Calculated properties

Crystal, System, Theory, Remark, Result
amorphous InZnO_x (In/Zn = 5/1), "In atom (bonded to 6 O at 2.09 to 2.45 Å), pristine, quenched model 3", r2SCAN with semicore states, "such values missed their lab check, which had only other elements; a learned potential made the glass", QCC C_Q for In-115 -344 MHz
gaseous Cr(C6H6)(CO)2, name: (benzene)dicarbonylchromium, PBE0-D3(BJ)//ωB97X-D3(BJ), not checked against measurements; a ground state's spin is unsure, VIE 6.63 eV; adiabatic ionisation potential (AIP) 6.15 eV; vertical first electron affinity 0.64 eV; adiabatic EA 0.97 eV